First-principles data

1. SrGa2As2 (space group P2/m): r²SCAN strongest infrared line wavenumber 143 cm-1, intensity of the strongest infrared line 179 km/mol, summed IR intensity ΣI_IR 1240 km/mol, highest infrared-active longitudinal optical mode frequency 281 cm-1
2. RbGe3TaO9 (space group P-6c2): r²SCAN electron Fröhlich parameter αe 2.64, binding energy of the electron polaron 168 meV, electron polaron mass 1.0 m_0, hole Fröhlich coupling constant 7.55, effective longitudinal optical phonon frequency 61 meV
3. CrBa3O6 (space group Cmc21): r²SCAN O a-axis RMS displacement at 298 K 0.156 angstrom, square root of the b-axis mean-square displacement of O at 298 K 0.150 angstrom, u_rms of O along c at 298 K 0.155 angstrom
4. Pt2CuAl (space group P4/mmm): PBEsol with spin–orbit coupling a-axis plasma energy 3.4 eV, Drude plasma energy ħω_p in the c direction 4.6 eV
5. ZnGeO3 (space group C2/c): r²SCAN averaged Zn self-IFC 144 N/m, averaged Ge self-IFC 566 N/m, averaged O self-IFC 258 N/m
6. CrInZnSe4 (space group Imma): r²SCAN (remark: without LO-TO splitting) highest Γ-point phonon frequency 269 cm-1
7. D022 hafnium trialuminide (space group I4/mmm): PBEsol with spin–orbit coupling ħω_max 43 meV
8. Ru2TbCP (space group Cmcm): r²SCAN phonon energy at 50% accumulation of the 77 K electrical resistivity 15 meV
9. Pt3Zn2O8 (space group C2/m), positive charge carriers (holes): r2SCAN with spin–orbit coupling Seebeck coefficient (1e+18 cm⁻³ doping, 600 K) 728 μV/K, Seebeck coefficient (1e+19 cm⁻³ doping, 600 K) 530 μV/K, Seebeck coefficient (1e+20 cm⁻³ doping, 600 K) 335 μV/K, Seebeck coefficient (1e+21 cm⁻³ doping, 600 K) 159 μV/K
10. 2H-moly disulfide: r2SCAN+rVV10 averaged Mo self-IFC 422 N/m, averaged S self-IFC 210 N/m
11. Pt3Fe5 (space group Cmmm): GGA-PBEsol plasma frequency of the majority-spin carriers 4.8 eV, N(EF) for majority spin 0.21 per eV per atom, majority-spin electron–phonon coupling constant λ 0.14, majority-spin transport electron-phonon coupling constant 0.12, Drude plasma energy ħω_p in the minority-spin channel 3.0 eV, density of states at the Fermi energy in the minority spin channel 0.68 per eV per atom
12. SrAg2SiS4 (space group I222): r²SCAN effective longitudinal optical phonon frequency 25 meV
13. C15 Ni2Y: r²SCAN pressure coefficient of the highest-frequency mode 5.5 cm-1/GPa, Grueneisen coefficient of the highest-lying vibrational mode 2.80, lowest mode Grüneisen constant from 50 cm-1 upwards 0.8, bulk modulus of elasticity 129 GPa
14. Rb2Li2GeO4 (space group P-1): r²SCAN F_vib including zero-point energy at 50 K 61 meV/atom, F_vib including zero-point energy at 100 K 58 meV/atom, F_vib including zero-point energy at 200 K 44 meV/atom, F_vib including zero-point energy at 298 K 23 meV/atom, F_vib including zero-point energy at 600 K -79 meV/atom, F_vib including zero-point energy at 1000 K -269 meV/atom
15. Sr7Zr(BO3)6 (space group R-3), electrons: HSE06 with spin–orbit coupling Seebeck coefficient (1e+18 cm⁻³ doping, 900 K) -696 μV/K, Seebeck coefficient (1e+19 cm⁻³ doping, 900 K) -498 μV/K, Seebeck coefficient (1e+20 cm⁻³ doping, 900 K) -301 μV/K, Seebeck coefficient (1e+21 cm⁻³ doping, 900 K) -116 μV/K
16. Ti3InSe6 (space group R-3): r²SCAN ħω_max 41 meV